Computed values

orthorhombic NiCoCa2N2 (Pmmm, no. 47), point defect He_i[0], relative to the pure elements, supercell of 24 atoms by MACE-MPA-0 (machine-learned potential) → energy of formation 0.65 eV
tetragonal SnGa6Ag (P4/mmm, no. 123), point defect v_Ga[0] (next to 2 Ag, 8 Ga and 2 Sn), relative to the pure elements, supercell of 32 atoms by DFT (PBEsol) (remark: doubtful) → energy of formation 0.30 eV